[harmonic transition-state theory on rev-vdW-DF2] the reaction Ir(EtCp)* → Ir* + (EtCp)* on Ir(111) (remark: this method missed its lab check on barriers; the saddle has no imaginary mode on a rigid slab; DFT didn't follow the whole path): base-10 logarithm of the forward reaction rate constant in s⁻¹ at 200 °C = -6.4, base-10 logarithm of the forward reaction rate constant in s⁻¹ at 300 °C = -3.4, base-10 logarithm of the forward reaction rate constant in s⁻¹ at 400 °C = -1.2, base-10 logarithm of the per-site reverse rate constant in s⁻¹ at 300 °C and unit coverages = 3.7
[harmonic transition-state theory on rev-vdW-DF2] reaction N2* → 2 N* on N-terminated ε-TaN(10-11) (remark: this method missed its lab check on barriers): base-10 logarithm of the forward reaction rate constant in s⁻¹ at 200 °C = 2.5, base-10 logarithm of the forward reaction rate constant in s⁻¹ at 300 °C = 4.4, base-10 logarithm of the forward reaction rate constant in s⁻¹ at 400 °C = 5.7, base-10 logarithm of the per-site reverse rate constant in s⁻¹ at 300 °C and unit coverages = -7.7, log10 of the reactive sticking coefficient at 300 °C = 0.0
[harmonic transition-state theory on r2SCAN+rVV10//rev-vdW-DF2] hydrogen atom transfer from adsorbed AlH(N(CH3)3) to the Ru(0001) surface leaving adsorbed Al(N(CH3)3) (remark: the same calculation in rev-vdW-DF2 missed its lab check on barriers): base-10 logarithm of the forward reaction rate constant in s⁻¹ at 200 °C = 12.8, base-10 logarithm of the forward reaction rate constant in s⁻¹ at 300 °C = 13.0, base-10 logarithm of the forward reaction rate constant in s⁻¹ at 400 °C = 13.1, base-10 logarithm of the per-site reverse rate constant in s⁻¹ at 300 °C and unit coverages = 12.4
[harmonic transition-state theory on RPBE//rev-vdW-DF2] MoO2Br2(ads) → MoO2Br(ads) + Br(ads) on the Mo(321) surface (remark: it probably has a faster way to split; only an estimate, as no saddle converged): base-10 logarithm of the forward reaction rate constant in s⁻¹ at 200 °C = 10.7, base-10 logarithm of the forward reaction rate constant in s⁻¹ at 300 °C = 11.0, base-10 logarithm of the forward reaction rate constant in s⁻¹ at 400 °C = 11.2, base-10 logarithm of the per-site reverse rate constant in s⁻¹ at 300 °C and unit coverages = 4.9, log10 of the reactive sticking coefficient at 300 °C = 0.0